Q: What does DFT-PBEsol give for Mg on Cu sites at the coincidence-matched interface of TiN(001) with Al-terminated θ-CuAl$_2$(001) (solute coverage 1 atom per 0.72 nm², 1:4 coincidence cell, 0° rotation, TiN strained 0.3% and 0.3%) (remark: not checked against measurements; an idealized interface, with no sites tried inside the TiN)?
A: The segregation energy from a substitutional site in bulk CuAl2 (negative if bound) (most stable site) is 0.13 eV.